Calculations on delafossite CuScO2 in R-3m with r²SCAN yield a D_calc of 4.59 g/cm3, an energy relative to competing phases of 12 meV per atom and a cohesive energy of 5.99 eV/atom.